At the r2SCAN meta-GGA level, orthorhombic Ca3Ag2Zn9 (Immm, #71) shows a C11 of 121 GPa, a C12 of 49.3 GPa, a C13 of 36.6 GPa, a C22 of 90.8 GPa, a C23 of 45.1 GPa and a C33 of 113 GPa. According to r2SCAN meta-GGA, monoclinic TaCo2B (P21/c, #14) has a C46 of -14.1 GPa. At the r2SCAN+U level, orthorhombic Cr3O8 (Pnnm, #58) shows a C44 of 37.3 GPa, a C55 of 18.3 GPa and a C66 of 64.7 GPa. According to r2SCAN meta-GGA, YPd7As2 (I4/mmm) has a C11 of 189 GPa, a C12 of 121 GPa, a C13 of 119 GPa, a C33 of 198 GPa, a C44 of 49.1 GPa and a C66 of 28.3 GPa. At the r2SCAN meta-GGA level, orthorhombic Sr2PdSn (Amm2, #38) shows a C44 of 19.6 GPa, a C55 of 11.6 GPa and a C66 of 9.9 GPa. At the r2SCAN meta-GGA level, LaNi5As2 (Immm) shows a C11 of 210 GPa, a C12 of 83.8 GPa, a C13 of 107 GPa, a C22 of 237 GPa, a C23 of 93.1 GPa and a C33 of 263 GPa. At the r2SCAN meta-GGA level, monoclinic Y6CSe3S2 (C2/m, #12) shows a C11 of 165 GPa, a C12 of 45.0 GPa, a C13 of 60.7 GPa, a C22 of 165 GPa, a C23 of 59.7 GPa and a C33 of 152 GPa. At the r2SCAN+rVV10 level, Ba5SrBi4 (C2/m) shows a C46 of 0.2 GPa. At the r2SCAN meta-GGA level, ScMgAgSn (Pmmm) shows a C11 of 112 GPa, a C12 of 68.6 GPa, a C13 of 55.2 GPa, a C22 of 121 GPa, a C23 of 40.2 GPa and a C33 of 95.1 GPa. According to r2SCAN meta-GGA, monoclinic BaBi2B4O10 (P21/c, #14) has a C44 of 31.1 GPa, a C55 of 34.6 GPa, a C66 of 70.5 GPa, a C15 of -0.3 GPa, a C25 of 0.2 GPa and a C35 of -1.1 GPa. At the r2SCAN meta-GGA level, orthorhombic IrGa2 (Cmcm, #63) shows a C44 of 61.2 GPa, a C55 of 84.1 GPa and a C66 of 82.0 GPa. According to r2SCAN+rVV10, triclinic C30H22 (P-1, #2) has a C45 of -1.4 GPa, a C46 of 0.0 GPa and a C56 of 2.3 GPa. At the r2SCAN+rVV10 level, C6H8BrNO (P21/c) shows a C44 of 4.5 GPa, a C55 of 4.9 GPa, a C66 of 4.7 GPa, a C15 of 0.0 GPa, a C25 of -0.5 GPa and a C35 of -0.6 GPa. According to r2SCAN meta-GGA, monoclinic HgCdO2 (C2/m, #12) has a C46 of 2.8 GPa. At the r2SCAN meta-GGA level, Rb2Mg(H2P2O7)2·2H2O (P-1) shows a C44 of 10.9 GPa, a C55 of 7.8 GPa, a C66 of 9.4 GPa, a C14 of 0.1 GPa, a C15 of 2.6 GPa and a C16 of 6.7 GPa. According to r2SCAN meta-GGA, tetragonal YFe2Al2B (P4/mmm, #123) has a C11 of 262 GPa, a C12 of 25.2 GPa, a C13 of 45.0 GPa, a C33 of 216 GPa, a C44 of 84.3 GPa and a C66 of 68.9 GPa.